DFT results

We ran r²SCAN+rVV10 on LaBiO2Te (space group Cmcm) and found that its net magnetic moment is 0.0 μB per atom.
We ran DFT-r2SCAN on PdHfTi$_2$S$_6$ (space group P312) and found that its net magnetic moment is 0.0 μB per atom.
When Ag$_3$TaS$_4$ (space group P$\bar{4}$3m) is calculated with DFT-HSE06, the net magnetic moment is 0.0 μB per atom.
When Pd$_2$PtS (space group Cmcm) is calculated with DFT-r2SCAN, the net magnetic moment is 0.0 μB per atom.
When YCuOBr2 (space group Cmme) is calculated with DFT-r2SCAN, the net magnetic moment is 0.0 μB per atom.
When Zr$_2$Ni$_3$Si$_4$ (space group Cmce) is calculated with DFT-r2SCAN, the net magnetic moment is 0.0 μB per atom.
When YRhZrRuTe2 (space group R3m) is calculated with DFT-PBEsol, the net magnetic moment is 0.0 μB per atom.
When NiS (space group P4$_2$/m) is calculated with DFT-r2SCAN, the net magnetic moment is 0.0 μB per atom.